First-principles data

* diamond-cubic germanium (Fd3̄m), fluorine–vacancy defect pair (Fᵢ–V_Ge), at the measured lattice, charge -3, atom: Ge with 1 F at 1.79 Å and 3 Ge at 2.42 to 2.43 Å, 1.8 Å from the defect: HSE06 ΔSCF on r2SCAN geometries (remark: such values missed their lab check; one k-point can split like atoms by about 0.3 eV) core-level Ge 2p binding-energy shift (relative to the perfect crystal) 0.06 eV